Simulation summary

crystal & symmetry & system & method & remark & result \\
\hline
Sn2As2Te5 & P-3m1 & -2% biaxial strain in the (0001) plane & r2SCAN+rVV10 & without LO-TO splitting & maximum zone-center phonon frequency (no LO-TO splitting) 190 cm⁻¹ \\
alpha-SnS & #62 & - & DFT (PBEsol) & doubtful: it relaxed to a cell whose proportions differ from the given one's by over 8%; without LO-TO splitting & maximum zone-center phonon frequency (no LO-TO splitting) 275 cm⁻¹ \\
Zn5InGe & P4/mmm & on the lattice of Au5InGe & hybrid DFT (HSE06) & - & calculated band gap 0.00 eV \\
MgHg$_{2}$ZnTeS$_{3}$ & #8 & - & DFT (PBEsol) & - & polycrystalline transverse sound velocity 1.730 km/s; Debye temperature derived from elastic moduli 198.1 K \\
Rb$_{2}$PdHg$_{2}$Cl$_{8}$ & #12 & - & DFT (r2SCAN) & without LO-TO splitting & maximum zone-center phonon frequency (no LO-TO splitting) 342 cm⁻¹ \\
AgBS$_{2}$ & #12 & - & DFT (r2SCAN) & - & d$_{avg}$ (S site to first-shell neighbours) 1.946 angstrom \\
Zr$_{2}$WNi & #123 & - & HSEsol & - & density of electronic states g(E) within roughly 0.2 eV on either side of the Fermi level 0.662 states/eV per atom; average Fermi velocity 4.470 10⁵ m/s \\
CaTiIrIn & #216 & - & N12 & - & formation energy per atom -0.29 eV/atom \\